Q: What does r2SCAN with semicore states give for an O atom (bonded to 3 In and 1 Ga at 1.97 to 2.34 Å) in amorphous InGaZnO4 with a low mass density of 5.53 g cm⁻³ (sample 5, generated by quenching, no defect introduced) (remark: such values missed their lab check; a learned potential made the glass)?
A: The electric quadrupole coupling constant C_Q of the O-17 nucleus is 2.15 MHz.